Computed values

SrMnF6 in R-3
functional: r²SCAN+U
volume per atom: 14.5 Å3/atom

CuInXeBr4 in I-4
functional: r²SCAN+rVV10
volume per atom: 34.1 Å3/atom